First-principles data

r²SCAN gives Al1 Ga2 N3 (space group Imm2, orthorhombic) a density of 5.22 g/cm³, an energy above competing phases of 13 meV/atom and a cohesive energy of 4.91 eV/atom. optB86b-vdW predicts that Bi2 La1 Mg2 (space group P-3m1, trigonal) has a density of 6.55 g/cm³, an energy above competing phases of 32 meV/atom and a states at Fermi level of 0.54 per eV per atom. r²SCAN gives C1 Cl2 N2 Sr2 (space group C2/m, monoclinic) a density of 3.20 g/cm³, an energy above competing phases of -38 meV/atom and a cohesive energy of 5.16 eV/atom. r2SCAN+rVV10 predicts that Hg4 S3 Te1 (space group I-42m, tetragonal) has a density of 7.69 g/cm³, an energy above competing phases of 48 meV/atom and a cohesive energy of 2.01 eV/atom.